anion dissociation (ZrHCl3⁻ → ZrCl3⁻ + H, gas phase) by ωB97M-V//ωB97X-D3(BJ) (remark: not checked against measurements; a ground state's spin is unsure) => energy change on dissociation at 0 K 3.03 eV
gas-phase dissociation ZrCpH3⁻ → ZrH3⁻ + Cp by ωB97M-V//ωB97X-D3(BJ) (remark: not checked against measurements; a ground state's spin is unsure) => energy change on dissociation at 0 K 4.63 eV
the gas-phase dissociation AsOCl2⁺ → AsCl2 + O⁺ by ωB97M-V//ωB97X-D3(BJ) (remark: not checked against measurements) => energy change on dissociation at 0 K 7.36 eV
gas-phase dissociation Ge(CH2Ph)Cl3⁺ → Ge(CH2Ph)Cl2 + Cl⁺ by ωB97M-V//ωB97X-D3(BJ) (remark: not checked against measurements) => energy change on dissociation at 0 K 8.24 eV
gas-phase dissociation BCl2(Me-amd)⁻ → BCl2 + Me-amd⁻, Me-amd: N,N'-dimethylacetamidinato by ωB97M-V//ωB97X-D3(BJ) (remark: not checked against measurements) => energy change on dissociation at 0 K 3.82 eV
gas-phase dissociation ZrCl3(OtBu)⁺ → ZrCl2(OtBu) + Cl⁺ by ωB97M-V//ωB97X-D3(BJ) (remark: not checked against measurements) => energy change on dissociation at 0 K 8.06 eV
reaction GaH(NH2)⁺(g) → GaH⁺(g) + NH2(g) by ωB97M-V//ωB97X-D3(BJ) (remark: not checked against measurements) => energy change on dissociation at 0 K 3.81 eV
breakup of the free BH(OH)⁻ ion into separated BH and OH⁻ fragments by ωB97M-V//ωB97X-D3(BJ) (remark: not checked against measurements) => energy change on dissociation at 0 K 3.95 eV
reaction GaCl2(NSi2H6)⁺(g) → GaCl(NSi2H6)⁺(g) + Cl(g) by ωB97M-V//ωB97X-D3(BJ) (remark: not checked against measurements) => energy change on dissociation at 0 K 2.17 eV
the gas-phase dissociation SnF(OH)⁺ → SnF + OH⁺ by ωB97M-V//ωB97X-D3(BJ) (remark: not checked against measurements) => energy change on dissociation at 0 K 6.85 eV
reaction AsOI⁺(g) → AsO⁺(g) + I(g) by ωB97M-V//ωB97X-D3(BJ) (remark: not checked against measurements) => energy change on dissociation at 0 K 0.95 eV
gas-phase dissociation HfCl2(NEt2)⁻ → HfCl2 + NEt2⁻ by ωB97M-V//ωB97X-D3(BJ) (remark: not checked against measurements) => energy change on dissociation at 0 K 4.10 eV
reaction WH2Cl3⁺(g) → WHCl3⁺(g) + H(g) by ωB97M-V//ωB97X-D3(BJ) (remark: not checked against measurements) => energy change on dissociation at 0 K 2.11 eV
reaction TaHF3⁺(g) → TaHF2⁺(g) + F(g) by ωB97M-V//ωB97X-D3(BJ) (remark: not checked against measurements) => energy change on dissociation at 0 K 6.46 eV
reaction GaCl(AsH3)⁺(g) → Ga(AsH3)⁺(g) + Cl(g) by ωB97M-V//ωB97X-D3(BJ) (remark: not checked against measurements) => energy change on dissociation at 0 K 1.65 eV
gas-phase dissociation Mo(EtCp)2H⁺ → Mo(EtCp)H + EtCp⁺ by ωB97M-V//ωB97X-D3(BJ) (remark: not checked against measurements; a ground state's spin is unsure) => energy change on dissociation at 0 K 7.10 eV
reaction ZnH(SH)⁺(g) → Zn(SH)⁺(g) + H(g) by ωB97M-V//ωB97X-D3(BJ) (remark: not checked against measurements) => energy change on dissociation at 0 K 1.91 eV
the gas-phase dissociation Si(CH2Ph)F3⁺ → Si(CH2Ph)F2 + F⁺ by ωB97M-V//ωB97X-D3(BJ) (remark: not checked against measurements) => energy change on dissociation at 0 K 15.70 eV
Br⁺ elimination from ZnHBr⁺ in vacuum to yield ZnH by ωB97M-V//ωB97X-D3(BJ) (remark: not checked against measurements) => energy change on dissociation at 0 K 5.28 eV
gas-phase dissociation Co(CO)(NO)(SMe2)⁻ → Co(CO)(SMe2) + NO⁻ by ωB97M-V//ωB97X-D3(BJ) (remark: not checked against measurements; spin-contaminated) => energy change on dissociation at 0 K 2.14 eV
anion dissociation (CHClBr⁻ → CHBr⁻ + Cl, gas phase) by ωB97M-V//ωB97X-D3(BJ) (remark: not checked against measurements) => energy change on dissociation at 0 K 3.76 eV
breakup of the free negative ion MoO(OH)2⁻ into Mo(OH)2 and O⁻ fragments by ωB97M-V//ωB97X-D3(BJ) (remark: not checked against measurements) => energy change on dissociation at 0 K 6.44 eV
gas-phase dissociation C6F12O⁻ → i-C3F7 + CF3CF2CO⁻, parent molecule: perfluoro(2-methyl-3-pentanone) by ωB97M-V//ωB97X-D3(BJ) (remark: not checked against measurements) => energy change on dissociation at 0 K 3.17 eV
gas-phase dissociation SiF3(OPh)⁺ → SiF3 + OPh⁺ by ωB97M-V//ωB97X-D3(BJ) (remark: not checked against measurements) => energy change on dissociation at 0 K 4.44 eV
the gas-phase dissociation SnClBr3⁻ → SnClBr2 + Br⁻ by ωB97M-V//ωB97X-D3(BJ) (remark: not checked against measurements) => energy change on dissociation at 0 K 2.24 eV
the gas-phase dissociation TaCl4(NH2)⁻ → TaCl4⁻ + NH2 by ωB97M-V//ωB97X-D3(BJ) (remark: not checked against measurements; a ground state's spin is unsure) => energy change on dissociation at 0 K 3.97 eV
breakup of the free GeCl(NH2)2⁻ ion into separated GeCl(NH2) and NH2⁻ fragments by ωB97M-V//ωB97X-D3(BJ) (remark: not checked against measurements) => energy change on dissociation at 0 K 3.20 eV
bond cleavage in isolated Fe(CO)(NO)⁻ giving Fe(CO)⁻ + NO by ωB97M-V//ωB97X-D3(BJ) (remark: not checked against measurements; spin-contaminated) => energy change on dissociation at 0 K 2.55 eV
gas-phase dissociation SnMe3(OiPr)⁺ → SnMe3 + OiPr⁺ (rearranged) by ωB97M-V//ωB97X-D3(BJ) (remark: not checked against measurements) => energy change on dissociation at 0 K 0.74 eV
anion dissociation (AlCl2⁻ → AlCl⁻ + Cl, gas phase) by ωB97M-V//ωB97X-D3(BJ) (remark: not checked against measurements) => energy change on dissociation at 0 K 5.26 eV
gas-phase dissociation GaMe3(CO)⁺ → GaMe3⁺ + CO by ωB97M-V//ωB97X-D3(BJ) (remark: not checked against measurements) => energy change on dissociation at 0 K 0.37 eV
gas-phase dissociation ZnEt(OMe)⁺ → ZnEt⁺ + OCH3 by ωB97M-V//ωB97X-D3(BJ) (remark: not checked against measurements) => energy change on dissociation at 0 K 1.63 eV